ωB97M(2)//PBE0-D3(BJ) gives the gas-phase reaction [Sn(OEt)4]2 → 2 Sn(OEt)4 (remark: not checked against measurements) a dissociation enthalpy at 298 K of 152.1 kJ/mol.
r²SCAN-D4//PBE0-D3(BJ) predicts that the gas-phase reaction [Bi(OEt)3]2 → 2 Bi(OEt)3 (remark: not checked against measurements) has a dissociation enthalpy at 298 K of 85.5 kJ/mol.
ωB97M-V//PBE0-D3(BJ) gives the gas-phase reaction [WMe5]2 → 2 WMe5 (remark: not checked against measurements; unsure, as CCSD(T) disagrees) a dissociation enthalpy at 298 K of 19.4 kJ/mol, a Gibbs energy of reaction at 298 K and 1 bar of -65 kJ/mol, a Gibbs energy of reaction at 500 K and 1 bar of -120 kJ/mol and a Gibbs energy of reaction at 700 K and 1 bar of -174 kJ/mol.
ωB97M(2)//PBE0-D3(BJ) predicts that the gas-phase reaction [B(iPr)3]2 → 2 B(iPr)3 (remark: not checked against measurements; the dimer is a loose pair) has a dissociation enthalpy at 298 K of 12.2 kJ/mol.
ωB97M(2)//PBE0-D3(BJ) gives the gas-phase reaction [ZnHCl]2 → 2 ZnHCl (remark: not checked against measurements) a dissociation enthalpy at 298 K of 73.7 kJ/mol.
CCSD(T)//PBE0-D3(BJ) predicts that the gas-phase reaction [ZnMeCl]2 → 2 ZnMeCl (remark: not checked against measurements) has a dissociation enthalpy at 298 K of 67.0 kJ/mol.